crystal; space group; system; functional; remark; ideal strength with lateral strains fixed at zero (first peak in true stress) [GPa]; engineering tensile strain at peak stress [%]
tetragonal titanium aluminide; P4/mmm; L1₀, uniaxial strain perpendicular to (001), in-plane lattice clamped; PBEsol; "not checked against measurements; in r2SCAN an instability sets in before the peak"; 28.1; 36